Computed values

When thermal ALD of Ru on Ru(10-11) from Ru(acac)3, then O3, then H2 (doses: 10 Pa for 2 s then 100 Pa for 10 s then 100 Pa for 10 s, with 5 s purges, acac: acetylacetonate) is calculated with a mean-field microkinetic model on rev-vdW-DF2 (worse than guessing on published processes) (remark: this model missed its lab check; the precursor already loosens a ligand as it lands; the model has no sink for the precursor's carbon, so any that stays limits growth; saturation is unsure, as dense layers rebuild the surface; no growth of Ru; that may be false, as this functional puts deposition too far uphill), the net GPC (Ru, 100 °C) is 0.00 atoms/nm².